DFT results

gas-phase reaction MoH2Cp2 + SiF(OSiH3)3 → MoHCp2F + SiH(OSiH3)3, second reactant: a molecular model of a fluoride; surface modeled: silica
functional: PBE0-D3(BJ)//ωB97X-D3(BJ)
remark: not checked against measurements
ΔH‡(298 K) relative to separated reactants on the singlet surface: 174.8 kJ mol⁻¹

a-SiO₂ (4.1 OH/nm²), reaction [C4H9O3P]H* + Mo(NtBu)2(NMe2)2 → [C4H9O3P]Mo(NtBu)2(NMe2)* + HNMe2 (Mo(NtBu)2(NMe2)2 = bis(tert-butylimido)bis(dimethylamido)molybdenum) at a full inhibitor layer of butylphosphonic acid (bound by BuPO3H2 + OH* → PC4H10O3* + H2O; 3.4 per nm²), A = 1.45 nm² per cell
functional: r2SCAN+rVV10
remark: not checked against measurements; one patch of a glass that a learned potential made; the slab has a lower form
reaction energy from the separated reactants to the adsorbed products: -1.00 eV
E(separated products) − E(separated reactants): -0.53 eV

clean, flat face-centered cubic Rh(110) surface, slab supercell with a 123 Å² surface area per side
functional: DFT-r2SCAN
remark: not checked against measurements
k∥-conserving fraction of electron reflection: 1
interband reflection probability of electrons: 0.25

PtAl (space group P213), free-standing 1.03 nm thick (110) film, 18 atomic layers, both faces Al-terminated and cut 0.65 Å above the next Al/Pt layer, 300 K, current along [001]
functional: PBEsol on rescaled r2SCAN geometries
remark: not checked against measurements
width-normalised Sharvin conductance GSh/W: 5.09 G₀/nm
ballistic conductance per unit cross-sectional area: 0.382 ×10¹⁵ S/m²
ratio of ballistic conductance per cross-sectional area to that of the bulk: 1.83
relative conductivity σ/σ_bulk (constant-τ approximation, same τ for both): 1.43

4H-SiC (space group P6₃mc), Ti_Si–V_C, 4H polytype, charge -1, spin 1/2, on the hexagonal site of C and the quasi-cubic site of Si, about Cs symmetry, nucleus: Si with 3 C at 1.89 to 1.92 Å, 2.75 Å from the atom with the most spin, mean of 2 alike
functional: r2SCAN on HSE06 geometries
remark: the isotropic part lacks core polarization
²⁹Si a_iso: -171 MHz
anisotropic part b of the silicon-29 hyperfine interaction (where A∥ = a + 2b): -20.0 MHz

GaN (space group P6₃mc), hexagonal wurtzite, hydrostatic pressure held at 4 GPa, shear in the (0001)[11̄00] system, other stresses kept at their hydrostatic values, stress and strain zeroed after pressurization
functional: DFT-r2SCAN
bond distance r_Ga–N (bond with the largest elongation, shear strain 35%): 2.105 angstrom

gaseous InH2Cl, name: chlorodihydridoindium
functional: binary-encounter-Bethe (BEB) theory on Hartree-Fock orbitals with an ωB97M-V threshold
remark: not checked against measurements
total EI cross section (12 eV): 0.173 Å²
total EI cross section (15 eV): 1.37 Å²
total EI cross section (20 eV): 3.38 Å²
total EI cross section (30 eV): 5.74 Å²
total EI cross section (50 eV): 7.67 Å²
total EI cross section (70 eV): 8.01 Å²

gas-phase dissociation Te(tBu)F⁺ → TeF + tBu⁺
functional: ωB97M-V//ωB97X-D3(BJ)
remark: not checked against measurements
energy of dissociation at 0 K: 0.62 eV

AlRu (space group Pm3̄m), N at a vacancy trap on the Ru sublattice
functional: DFT-r2SCAN
remark: not checked against measurements
base-10 logarithm of the number of vacancies per host atom needed to bind half of the nitrogen atoms at 100 °C: -5.5
base-10 logarithm of the number of vacancies per host atom needed to bind half of the nitrogen atoms at 400 °C: -3.5
base-10 logarithm of the number of vacancies per host atom needed to bind half of the nitrogen atoms at 800 °C: -2.5

NiCl₂* + H* → NiCl* + HCl* on NiSi(111) (Ni/Si termination)
functional: harmonic transition-state theory on rev-vdW-DF2
remark: this method missed its lab check on barriers; the saddle is only one stage's, and another may be higher; a lower minimum lies just before the saddle; DFT didn't follow the whole path
log10 k_fwd (s⁻¹ per site, unit coverages) at 200 °C: 1.5
log10 k_fwd (s⁻¹ per site, unit coverages) at 300 °C: 3.6
log10 k_fwd (s⁻¹ per site, unit coverages) at 400 °C: 5.0

reaction NH3* → NH2* + H* on Si-terminated ZrSi2(021) (axes c < a < b)
functional: r2SCAN+rVV10//rev-vdW-DF2
remark: the same calculation in rev-vdW-DF2 missed its lab check
intrinsic activation energy of the surface step, from the adsorbed reactant: 0.85 eV
Ea,app (from the gas-phase reactant): -0.18 eV

Si (space group Fd-3m), in tension along [221], other stresses relaxed
functional: DFT-r2SCAN
remark: on a k-mesh that may miss the band edges
calculated Eg at 0% strain in tension: 0.80 eV
calculated Eg at 1% strain in tension: 0.72 eV
calculated Eg at 2.5% strain in tension: 0.57 eV
calculated Eg at 5% strain in tension: 0.30 eV
calculated Eg at 7.5% strain in tension: 0.03 eV
calculated Eg at 10% strain in tension: 0.00 eV

single Pt adatom on a free-standing pristine 1H-WSe₂ monolayer, as-landed position, N_sheet = 81 with PBC
functional: HSE06+rVV10 on r2SCAN+rVV10 geometries
energy of the highest occupied state referenced to the atom-side vacuum level: -5.50 eV
ε_LUMO relative to E_vac on the atom's side: -3.46 eV

cubic AlP, Sn_P
functional: DD-RSH-CAM
remark: a charge may not be stable; this method missed its lab check
(+2/+1) charge transition level above the VBM: 0.21 eV
(+2/+1) charge transition level below the CBM: 2.28 eV

the reaction SiFI2* → SiFI* + I* on Si-terminated hexagonal MoSi2(10-11)
functional: rev-vdW-DF2
remark: this method missed its lab check; an adsorbate has partly split; the surface itself rearranges
intrinsic activation energy of the surface step, from the adsorbed reactant: 0.18 eV

Be-substituted wurtzite Al₀.₆₇Sc₀.₃₃N, 18.8% on cation sites, with 6.25% of N sites vacant to compensate, cell and ions relaxed to zero stress, single Al₂₃Sc₁₆Be₉N₄₅ SQS cell
functional: DFT-PBEsol
remark: not checked against measurements
a: 3.309 angstrom
lattice constant c: 4.719 angstrom

gas-phase dissociation c-C3H6 → C3H5 (SMILES [CH]1CC1) + H, parent molecule: cyclopropane
functional: CCSD(T)//ωB97X-D3(BJ)
remark: not checked against measurements
D_0: 4.61 eV

ZnCl* → Zn* + Cl* on Ni(111)
functional: rev-vdW-DF2
Zn–Cl distance in the transition state, breaking bond: 2.51 angstrom
imaginary frequency of the transition state (magnitude, rigid slab): 49 cm⁻¹
net charge on the adsorbate at the saddle point (Bader partitioning): -0.12 e
zero-point vibrational energy correction to the forward reaction barrier: -0.01 eV

bare Cu(111), reaction C4H9S* + NH3 → BuSH + NH2* at a full inhibitor layer of butanethiol (bound by BuSH → C4H9S* + ½ H2; 6.1 per nm²), 1.48 nm² cell
functional: rev-vdW-DF2//r2SCAN+rVV10
remark: r2SCAN+rVV10 missed its lab check on layers' densities and losses; a higher saddle may lie on the way
transition-state energy relative to the separated reactants: 1.52 eV

beta-Si₃N₄, Nᵢ, net spin moment: 1 μB for charge 0, 0 μB for charge -1, metastable defect configuration for charge -1
functional: DD-r2SCAN
remark: such values missed their lab check
PL FWHM (0 K, electron capture, initial charge 0): 0.70 eV
0 K emission peak width (FWHM) for capture of a VBM hole by the -1 charge state: 0.71 eV

clean ruthenium (0001) surface, reaction [C5H5N]* + Ru(dmbd)(CO)3 → [C5H5N]Ru(dmbd)(CO)2* + CO (Ru(dmbd)(CO)3 = tricarbonyl(2,3-dimethylbutadiene)ruthenium) at a full inhibitor layer of pyridine (bound by pyridine → pyridine*; 2.5 per nm²), 1.57 nm² periodic slab, gas held at 10 Pa
functional: transition-state theory on rev-vdW-DF2//r2SCAN+rVV10
remark: not checked against measurements; from a constrained structure, not a true saddle; with estimated vibrations
Arrhenius activation energy at 250 °C, relative to the adsorbed state: 1.64 eV
base-10 logarithm of the unimolecular rate constant from the adsorbed state in s⁻¹ at 250 °C: -4.1
log10(k_−1/s⁻¹) for the reverse step at 250 °C: 9.8
base-10 logarithm of the reactive sticking coefficient, 250 °C: -17.7

splitting of cyclo[CH(SiCl₂)CHCHCHCH] into cyclo[CH(SiCl)CHCHCHCH] and atomic chlorine on silicon-terminated IrSi(011) (all species adsorbed, axes b < a < c)
functional: r2SCAN+rVV10//rev-vdW-DF2
remark: not checked against measurements
reaction energy E_rxn, non-interacting separate adsorbates: -0.12 eV

amorphous Al2O3 with 7.2 OH per nm², reaction MoO2Br2 → MoO2Br* + Br*, 1.11 nm² cell
functional: r2SCAN+rVV10
remark: one patch of a glass that a learned potential made; other bonds change too; the slab has a lower form
dTS(Mo–O) of the bond formed in the reaction: 2.90 angstrom
dTS(Br–Al) of the bond formed in the reaction: 3.66 angstrom
Mo–Br separation at the saddle point for the bond that breaks: 4.15 angstrom
lower bound on the imaginary frequency of the transition state: 38 cm⁻¹

a-InGaZnO₄ (6.9 OH/nm²), surface In atom (bonded to 4 O, and to I of the adsorbate; 0.7 Å below the adsorbate-free surface's top heavy atom) beside reacted SiH2I2 (split into SiH2 (on O), I (on Zn) and I (on In)), at a coverage of 0.86/nm²
functional: r2SCAN on r2SCAN+rVV10 geometries
remark: one small patch, and a learned potential made the glass; the surface is metastable, as it has a lower form; other products may be lower
Bader effective charge of indium in the ground state: 1.78 e
net Bader charge of the core-ionized indium atom, core-hole charge included: 2.14 e

Al(CH₃)ClI on Al-terminated gamma-TiAl(110)
functional: optB88-vdW//rev-vdW-DF2
remark: the same calculation in rev-vdW-DF2 missed its lab check; some starts fell apart, so it may be short-lived
binding energy to the surface (negative if bound): -1.82 eV
formation energy E_f with respect to solid aluminum and gaseous CH₄, HCl, HI and H₂: -3.46 eV

amorphous AlN, reaction Al-N + H2 → Al-H + H-N of one molecule with one Al-N bond, at one 1.79 Å bond picked for a low product, with the attacked Al bonded to 4 N, and the leaving N to 3 Al at angles of 107° and 136° to the bond, in the product
functional: r2SCAN+rVV10
remark: a learned potential made the glass; other bonds change too; the attacked bond doesn't fully break
QTAIM charge of the attacked Al center: 2.42 e
Bader charge q(N) of the leaving atom: -1.99 e
net Bader charge on the reacting molecule's attacking H: -0.82 e
q_Bader(transferred H): 0.36 e

amorphous HfO2 with 6.7 OH per nm², reaction [C6H6N]* + Hf(MeCp)2Me2 → Me* + [C6H6N]Hf(MeCp)2Me (Hf(MeCp)2Me2 = dimethylbis(methylcyclopentadienyl)hafnium) at a full inhibitor layer of aniline (bound by aniline + OH* → C6H6N* + H2O; 4.2 per nm²), less one molecule per cell,, 1.19 nm² cell, gas at 10 Pa
functional: transition-state theory on ωB97M-V//r2SCAN+rVV10
remark: not checked against measurements; from a constrained structure, not a true saddle; one patch of a glass that a learned potential made; with estimated vibrations
Arrhenius activation energy at 250 °C, relative to the adsorbed state: 1.63 eV
base-10 logarithm of the unimolecular rate constant from the adsorbed state in s⁻¹ at 250 °C: -4.4
log10(k_−1/s⁻¹) for the reverse step at 250 °C: -0.2
base-10 logarithm of the reactive sticking coefficient, 250 °C: -14.4

borophosphosilicate glass with a 3:2:14 molar ratio of boron to phosphorus to silicon (model composition Si₂₈B₆P₄O₇₅), one Xe atom, lowest-energy interstitial site of one cell, centre 2.95 Å from the nearest pristine host atom, shortest contact with the host Xe···O 3.20 Å
functional: r2SCAN+rVV10
remark: not checked against measurements; the glass is a bond-switching model
solution energy (relative to the free gas, negative if bound): -0.13 eV
ZPE term in the dissolution energy: 0.01 eV

SiO2 on 4H-SiC(1-100), O atom (bonded to 1 H at 1.04 Å, 1 C at 1.53 Å and 1 Si at 1.79 Å; bonded to the added H; 0.3 Å into the amorphous SiO2 from the interface) at interstitial H (charge +1; 0.5 Å into the amorphous SiO2 from the interface) in a stack
functional: r2SCAN ΔSCF on HSE06 geometries
remark: atoms' shifts narrowly missed their lab check; one small model of the interface
O 1s core-electron binding energy shift (ΔCEBE), zeroed at the interior average of the amorphous SiO₂ film without the defect: 2.30 eV

Pca2₁ HfO₂ with 6.25% In on cation sites, compensated by vacancies on 1.56% of O sites, (001) thin film under +2% epitaxial strain, equal biaxial, one Hf₃₀In₂O₆₃ SQS supercell, single-domain, Cartesian 1 along the longest lattice vector of the polar cell, 3 along +P with fluorite as the zero of polarization
functional: DFT-PBEsol
remark: not checked against measurements
effective piezoelectric coefficient d33,f of a clamped film along the film normal: -5.00 pm/V

gaseous SnCl3(NEt2)⁻, doublet, anion of: trichloro(diethylamido)tin
functional: ωB97X-D3(BJ)
ZPVE: 3.864 eV

Ni(dmap)2 adsorbed on Ni-terminated δ-Ni2Si(100) (axes b < a < c) precovered with 5.1 I per nm², 1.57 nm² cell, dmap: 1-dimethylamino-2-propoxide
functional: RPBE//rev-vdW-DF2
remark: the same calculation in rev-vdW-DF2 missed its lab check on clean surfaces
binding energy to the surface (negative if bound): 0.03 eV